DFT results

Q: What does phonons at Γ and the response to a field (r²SCAN+rVV10) give for Na<sub>2</sub>MgSi (P6<sub>3</sub>/mmc) (temperature: 600, bands: hse06, carriers: holes, doping: 19)?
A: The relative permittivity ε<sub>r</sub> (static, AMSET input) is 19.4 and the effective PO phonon energy ħω_PO is 31 meV.

Task: estimate the phonons at Γ and the response to a field (r²SCAN) result for NaCuSb<sub>2</sub> (Pna2<sub>1</sub>) (temperature: 900, bands: hse06, carriers: electrons, doping: 19).
Answer: relative permittivity ε<sub>r</sub> (static, AMSET input) 19.5 and effective PO phonon energy ħω_PO 12 meV